Calculated properties

r2SCAN meta-GGA predicts that gadolinium-doped wurtzite GaN (33.3% of cation sites) ((0001) film at +3% biaxial strain, one quasi-random Ga32Gd16N48 cell, uniform polarization reversal through the layered hexagonal structure) (remark: not checked against measurements) has a ferroelectric switching barrier of 249.8 meV per formula unit and an energy of the switched state referenced to the as-built state, dopants staying on the same sites of -0.2 meV per formula unit.

r²SCAN+rVV10 gives HfO2 (polar orthorhombic Pca2₁) doped with Li on 6.25% of the cation sublattice and charge-balanced by vacancies on 4.69% of O sites (stress-free, one quasi-random Hf30Li2O61 cell, lowest unconstrained path found for polarization reversal in 32 formula units) (remark: not checked against measurements) a ferroelectric switching barrier of 15.2 meV per formula unit.

r²SCAN+rVV10 gives antimony-doped wurtzite AlN (8.33% of cation sites) (stress-free, one quasi-random Al44Sb4N48 cell, lowest unconstrained path found for polarization reversal in 48 formula units) (remark: not checked against measurements; may not be the barrier out of the starting state; the saddle is unconfirmed) a ferroelectric switching barrier of 82.5 meV per formula unit.

DFT-LDA gives wurtzite AlN with Ga on 8.33% of the cation sites and Gd on 8.33% of the cation sites (stress-free, one quasi-random Al40Ga4Gd4N48 cell, lowest unconstrained path found for polarization reversal in 48 formula units) (remark: not checked against measurements) a ferroelectric switching barrier of 80.2 meV per formula unit.

r2SCAN meta-GGA gives Hf0.5Zr0.5O2:(Ca,Ta) in the polar Pca2₁ phase, on 3.12% and 6.25% of cation sites respectively (stress-free, one quasi-random Zr15Hf14Ta2CaO64 cell, uniform polarization reversal through the tetragonal structure) (remark: not checked against measurements) a ferroelectric switching barrier of 54.0 meV per formula unit, an energy of the switched state referenced to the as-built state, dopants staying on the same sites of -4.1 meV per formula unit and a ½ΔP on switching, c-axis component of 52.0 μC/cm2.

r²SCAN+rVV10 gives Hf0.5Zr0.5O2:(Y,H) in the polar Pca2₁ phase, 3.12% cation-site Y and 1.56% anion-site H (stress-free, one quasi-random Zr16Hf15YO63H cell, lowest unconstrained path found for polarization reversal in 32 formula units) (remark: not checked against measurements; its saddle is one of uniform reversal) a ferroelectric switching barrier of 55.6 meV per formula unit.

DFT (PBEsol) predicts that the noncentrosymmetric orthorhombic Pca2₁ polymorph of ZrO2 ((011) film at 0% biaxial strain, uniform polarization reversal through the tetragonal structure) (remark: not checked against measurements) has a ferroelectric switching barrier of 43.2 meV per formula unit and a ½ΔP on switching, c-axis component of 54.5 μC/cm2.

HSE06 on r²SCAN+rVV10 geometries predicts that HfO2 (polar orthorhombic Pca2₁) doped with In on 6.25% of the cation sublattice and charge-balanced by vacancies on 1.56% of O sites ((001) film at 0% biaxial strain, one quasi-random Hf30In2O63 cell, lowest unconstrained path found for polarization reversal in 32 formula units) (remark: not checked against measurements; the path passes a structure below both polar states) has a ferroelectric switching barrier of 40.6 meV per formula unit.

r2SCAN meta-GGA predicts that wurtzite AlN with Be on 12.5% of the cation sites and Hf on 12.5% of the cation sites (stress-free, one quasi-random Al36Be6Hf6N48 cell, lowest unconstrained path found for polarization reversal in 48 formula units) (remark: not checked against measurements) has a ferroelectric switching barrier of 56.4 meV per formula unit.

r2SCAN meta-GGA gives wz-AlN:Zn,Si with 16.7% Zn and 16.7% Si as percentages of all cation sites ((0001) film at 0% biaxial strain, one quasi-random Al32Zn8Si8N48 cell, lowest unconstrained path found for polarization reversal in 48 formula units) (remark: not checked against measurements) a ferroelectric switching barrier of 89.6 meV per formula unit.

HSE06 on r²SCAN+rVV10 geometries gives wz-AlN with Hf and compensating vacancies on 6.25% and 2.08% of the cation lattice sites, respectively ((0001) film at +3% biaxial strain, one quasi-random Al44Hf3N48 cell, uniform polarization reversal through the layered hexagonal structure) (remark: not checked against measurements) a ferroelectric switching barrier of 164.3 meV per formula unit.

DFT (PBEsol) gives wz-ZnO with Si and compensating vacancies on 4.17% and 4.17% of the cation lattice sites, respectively (stress-free, one quasi-random Zn44Si2O48 cell, uniform polarization reversal through the layered hexagonal structure) (remark: not checked against measurements) a ferroelectric switching barrier of 105.5 meV per formula unit, an energy of the switched state referenced to the as-built state, dopants staying on the same sites of 0.0 meV per formula unit and a ½ΔP on switching, c-axis component of 85.8 μC/cm2.

r2SCAN meta-GGA gives polar orthorhombic (Pca21) Hf0.5Zr0.5O2 with uncompensated vacancies on 1.56% of the O sites ((111) film at 0% biaxial strain, one quasi-random Hf16Zr16O63 cell, uniform polarization reversal through the tetragonal structure) (remark: not checked against measurements) a ferroelectric switching barrier of 59.8 meV per formula unit, an energy of the switched state referenced to the as-built state, dopants staying on the same sites of -0.3 meV per formula unit and a ½ΔP on switching, c-axis component of 52.6 μC/cm2.

DFT (PBEsol) gives polar orthorhombic (Pca21) Hf0.5Zr0.5O2 with Eu on 6.25% of the cation sites and compensating vacancies on 1.56% of the O sites (stress-free, one quasi-random Hf15Zr15Eu2O63 cell, uniform polarization reversal with the polar and spacer layers swapping roles) (remark: not checked against measurements) a ferroelectric switching barrier of 46.2 meV per formula unit, an energy of the switched state referenced to the as-built state, dopants staying on the same sites of 19.1 meV per formula unit and a ½ΔP on switching, c-axis component of 48.6 μC/cm2.

DFT-LDA gives polar orthorhombic (Pca21) Hf0.5Zr0.5O2 with Lu on 6.25% of the cation sites and compensating vacancies on 1.56% of the O sites ((111) film at -2% biaxial strain, one quasi-random Hf15Zr15Lu2O63 cell, uniform polarization reversal with oxygen crossing the cation planes, through Pbcm) (remark: not checked against measurements) a ferroelectric switching barrier of 132.2 meV per formula unit, an energy of the switched state referenced to the as-built state, dopants staying on the same sites of 9.2 meV per formula unit and a ½ΔP on switching, c-axis component of 65.6 μC/cm2.

DFT (PBEsol) gives ZrO2:(Zn,Mo) in the polar Pca2₁ phase, on 3.12% and 3.12% of cation sites respectively (stress-free, one quasi-random Zr30ZnMoO64 cell, uniform polarization reversal through the tetragonal structure) (remark: not checked against measurements) a ferroelectric switching barrier of 26.2 meV per formula unit, an energy of the switched state referenced to the as-built state, dopants staying on the same sites of -1.1 meV per formula unit and a ½ΔP on switching, c-axis component of 53.2 μC/cm2.